* Sc₂Te (scandium telluride) (P6₃mc): MS-B86bl DOS near E_F (about ±0.2 eV) 1.371 states/eV per atom
* GaBSb₂ (Aem2): r²SCAN+rVV10 DOS near E_F (about ±0.2 eV) 0.296 states/eV per atom
* PtPd₃P (platinum palladium phosphide) (C2/m): HSE06 DOS near E_F (about ±0.2 eV) 0.274 states/eV per atom
* Hf₆VSb₂ (hafnium vanadium antimonide) (P-62m): PBEsol DOS near E_F (about ±0.2 eV) 0.757 states/eV per atom
* Hf₃RhCo₂Al₃ intermetallic (P-62m): r²SCAN-L DOS near E_F (about ±0.2 eV) 0.622 states/eV per atom
* LuCuNiGe₂ (lutetium copper nickel germanide) (I-4m2): HSE06 DOS near E_F (about ±0.2 eV) 0.267 states/eV per atom
* VBPO (P4/nmm): r2SCAN DOS near E_F (about ±0.2 eV) 0.292 states/eV per atom, degree of spin polarisation around E_F 78.93 %, largest single-site spin moment (m_max) 2.279 μ_B
* Rh₂RuAl₄ intermetallic (R3m), +2% biaxial strain in the (0001) plane, other dimensions held: r2SCAN (remark: doubtful: the average over energy may be far from the value at the Fermi level itself, and can even change the other way) DOS near E_F (about ±0.2 eV) 0.685 states/eV per atom